When the gas-phase dissociative electron attachment e⁻ + FeOF2 → FeF2⁻ + O is calculated with r2SCAN-D4//ωB97X-D3(BJ) (remark: not checked against measurements; the double hybrid and the other functionals disagree), the thermochemical threshold energy at 0 K is 1.68 eV.